Calculated properties

We ran LAK ΔSCF on r2SCAN geometries on an O atom (neighbours Ga at 1.87 Å (which has 4 O), In at 2.15 Å (5 O), In at 2.26 Å (5 O), In at 2.27 Å (5 O); 2.49 Å from the defect) at interstitial H (charge -1; as H on metal; nearest metals In at 1.9 Å, In at 2.1 Å, In at 2.8 Å, In at 2.8 Å and Zn at 2.9 Å) in amorphous InGaZnO4 of low density (4.75 g/cm³) (remark: not checked against measurements; a learned potential made the glass; the structure isn't a minimum in HSE06; usually not the lowest form at this charge; without the cell's charged background, about 0.2 eV higher per unit of positive charge) and found that its O 1s core-level shift (CLS) from the mean O binding energy in the pristine film is 0.00 eV.